At the r2SCAN+rVV10 level, a surface O atom (bonded to Si, and to Ni of the adsorbate; level with the adsorbate-free surface's top heavy atom) beside the adsorbed product of the step O-H* + NiCp2 → O-Ni(C5H5)* + CpH on α-cristobalite SiO2(101) with 4.9 single silanols per nm² (coverage 0.61 per nm²) (remark: the product may have lower forms) shows a r(O-Si) of 1.61 angstrom and a r(O_surf–Ni_ads) of 1.81 angstrom.